Calculated properties

compound; case; method; remark; C_Q(⁶⁷Zn) [MHz]
amorphous InGaZnO4 of low density (4.75 g/cm³); "Zn atom (bonded to 4 O; 2.89 Å from the defect) at interstitial H (charge +1; as a hydroxyl; nearest metals In at 2.5 Å, In at 2.6 Å, In at 2.7 Å, Zn at 2.9 Å and Ga at 3.2 Å)"; HSE06 on r2SCAN geometries; "such values missed their lab check; a learned potential made the glass"; 34.2